Simulation summary

With r2SCAN+rVV10, we obtain for layered hexagonal phase of GaN with a lutetium cation fraction of 33.3%, constrained to stay flat (clamped to the wurtzite phase's (0001) plane at +1% biaxial strain, one quasi-random Ga32Lu16N48 cell) (remark: not checked against measurements) an a-axis lattice constant of 3.391 Å and a lattice parameter c of 4.916 Å. Calculations on B1-phase AlN with Li occupying 12.5% and V occupying 12.5% of cation sites (stress-free, one quasi-random Al36Li6V6N48 cell) with r2SCAN+rVV10 (remark: not checked against measurements) yield an a-axis lattice constant of 4.060 Å. Calculations on Mg-Hf co-doped h-BN-like AlN (16.7% Mg, 16.7% Hf of cation sites), constrained to be planar (clamped to the wurtzite phase's (0001) plane at -1% biaxial strain, one quasi-random Al32Mg8Hf8N48 cell) with DFT-PBEsol (remark: not checked against measurements) yield an a-axis lattice constant of 3.211 Å and a lattice parameter c of 4.551 Å. With DFT-PBEsol, we obtain for a (100) superlattice of anatase TiO2 and ZrO2 (3 and 1 cation planes in turn, stress-free, space group P21/m, the ideal anatase cell's axes) (remark: not checked against measurements) an a-axis lattice constant of 3.814 Å, a lattice constant b of 3.820 Å, a c of 9.906 Å, a Vf.u. of 36.07 Å^3 and a max(abs(α − 90°), abs(β − 90°), abs(γ − 90°)) of 1.2 degrees. Calculations on zinc blende AlN with Fe on 8.33% of the cation sites (stress-free, one quasi-random Al44Fe4N48 cell) with r2SCAN+rVV10 (remark: not checked against measurements) yield an a-axis lattice constant of 4.379 Å. With DFT (LDA), we obtain for a perovskite SrZrO3 supercell of 8 formula units with 1 Sr replaced by La and another 1 by Na (lowest arrangement found, stress-free, space group Pm, pseudocubic axes a ≤ b ≤ c) (remark: not checked against measurements) an a-axis lattice constant of 4.044 Å, a lattice constant b of 4.045 Å, a c of 4.052 Å, a Vf.u. of 66.27 Å^3, a mean angle subtended at a shared anion by adjacent octahedral cations of 153.1 degrees and a max(abs(α − 90°), abs(β − 90°), abs(γ − 90°)) of 0.7 degrees. With DFT-PBEsol, we obtain for layered hexagonal (held flat) ZnO with Cd on 8.33% of the cation sites (clamped to the wurtzite phase's (0001) plane at +1% biaxial strain, one quasi-random Zn44Cd4O48 cell) (remark: not checked against measurements) an a-axis lattice constant of 3.292 Å and a lattice parameter c of 4.847 Å. Calculations on Be-Ge co-doped h-BN-like GaN (8.33% Be, 8.33% Ge of cation sites), constrained to be planar (stress-free, one quasi-random Ga40Be4Ge4N48 cell) with DFT-PBEsol (remark: not checked against measurements) yield an a-axis lattice constant of 3.257 Å and a lattice parameter c of 4.761 Å. Calculations on polar orthorhombic (Pca21) HfO2 with Ba on 6.25% of the cation sites and W on 6.25% of the cation sites (stress-free, one quasi-random Hf28Ba2W2O64 cell) with r2SCAN+rVV10 (remark: not checked against measurements) yield an a-axis lattice constant of 5.266 Å, a b of 5.078 Å and a lattice parameter c of 5.100 Å. Calculations on halite-structured AlN with a cation-site Ti occupancy of 8.33% and an anion-site C occupancy of 8.33% (stress-free, one quasi-random Al44Ti4C4N44 cell) with r2SCAN+rVV10 (remark: not checked against measurements) yield an a-axis lattice constant of 4.072 Å. Calculations on a perovskite cell of 8 SrZrO3 units with 1 of its strontium atoms replaced by magnesium (stress-free, space group Pm, pseudocubic axes a ≤ b ≤ c) with DFT-PBEsol (remark: not checked against measurements) yield an a-axis lattice constant of 4.071 Å, a lattice constant b of 4.076 Å, a c of 4.083 Å, a Vf.u. of 67.75 Å^3, a mean angle subtended at a shared anion by adjacent octahedral cations of 153.0 degrees and a max(abs(α − 90°), abs(β − 90°), abs(γ − 90°)) of 1.0 degrees. Calculations on wurtzite-type GaN with zinc substituted on 8.33% and zirconium on 8.33% of the cation sites ((0001) film at +2% biaxial strain, one quasi-random Ga40Zn4Zr4N48 cell) with DFT (LDA) (remark: not checked against measurements) yield an a-axis lattice constant of 3.261 Å and a lattice parameter c of 5.088 Å. With DFT (LDA), we obtain for perovskite CaTiO3 with 1 Pb for Ca in 8 formula units (stress-free, space group Pm, pseudocubic axes a ≤ b ≤ c) (remark: not checked against measurements) an a-axis lattice constant of 3.777 Å, a lattice constant b of 3.785 Å, a c of 3.794 Å and a Vf.u. of 54.23 Å^3. With DFT-r2SCAN, we obtain for Ca-Ti co-doped h-BN-like GaN (8.33% Ca, 8.33% Ti of cation sites), constrained to be planar (clamped to the wurtzite phase's (0001) plane at -2% biaxial strain, one quasi-random Ga40Ca4Ti4N48 cell) (remark: not checked against measurements) an a-axis lattice constant of 3.181 Å and a lattice parameter c of 5.366 Å. With r2SCAN+rVV10, we obtain for layered hexagonal (held flat) AlN with Zn on 8.33% of the cation sites and Ge on 8.33% of the cation sites (stress-free, one quasi-random Al40Zn4Ge4N48 cell) (remark: not checked against measurements) an a-axis lattice constant of 3.296 Å and a lattice parameter c of 4.220 Å. Calculations on Zn-Hf co-doped h-BN-like GaN (16.7% Zn, 16.7% Hf of cation sites), constrained to be planar (clamped to the wurtzite phase's (0001) plane at 0% biaxial strain, one quasi-random Ga32Zn8Hf8N48 cell) with r2SCAN+rVV10 (remark: not checked against measurements) yield an a-axis lattice constant of 3.259 Å and a lattice parameter c of 4.993 Å. Calculations on layered hexagonal phase of ZnS with a magnesium cation fraction of 4.17%, constrained to stay flat (stress-free, one quasi-random Zn46Mg2S48 cell) with r2SCAN+rVV10 (remark: not checked against measurements) yield an a-axis lattice constant of 3.953 Å and a lattice parameter c of 5.787 Å. With r2SCAN+rVV10, we obtain for rock salt AlN with Be on 16.7% of the cation sites and Zr on 16.7% of the cation sites (stress-free, one quasi-random Al32Be8Zr8N48 cell) (remark: not checked against measurements) an a-axis lattice constant of 4.161 Å.